First-principles data

CaCuO2 (Cmcm) | HISS (remark: doubtful: the k-points may have missed a band edge, or a crossing of bands) | density of states within about 0.4 eV of the Fermi energy: 0.107 states/eV per atom
Zr3HfCN3 (P4mm), neutral missing Zr atom (v_{Zr}) (next to 4 C and 2 N), 32-atom host supercell | PBEsol | density of states within about 0.4 eV of the Fermi energy: 0.238 states/eV per atom
BiNiTe (Pmn21), Cu dopant on a Ni site (Cu_{Ni}), on 1 of 8 sublattice sites | optB86b-vdW | density of states within about 0.4 eV of the Fermi energy: 0.511 states/eV per atom
InTi3S6 (P-3m1), P dopant on a S site (P_{S}) (site 1 of 3), on 1 of 18 sublattice sites | r²SCAN+SOC | density of states within about 0.4 eV of the Fermi energy: 0.318 states/eV per atom
AlAg4Mg3 (R-3m) | LDA | density of states within about 0.4 eV of the Fermi energy: 0.258 states/eV per atom
Rh2RuZr (P4/mmm) | PBEsol | density of states within about 0.4 eV of the Fermi energy: 0.996 states/eV per atom
PdRhO2 (R-3m), neutral missing O atom (v_{O}), 28-atom host supercell | HSE12s | density of states within about 0.4 eV of the Fermi energy: 0.104 states/eV per atom
V2TaC2 (R-3m), Zr dopant on a vanadium site (Zr_{V}), on 1 of 14 sublattice sites | HSE12 | density of states within about 0.4 eV of the Fermi energy: 0.310 states/eV per atom